First-principles data

1. gaseous GeMe3(OSiH3)⁺, doublet, cation of: trimethyl(siloxy)germane: ωB97X-D3(BJ) largest C-Ge-O angle 116 degrees
2. gaseous GeMe3(OAc), name: (acetato)trimethylgermane: ωB97X-D3(BJ) largest C-Ge-O angle 151 degrees, O-Ge-O angle 51 degrees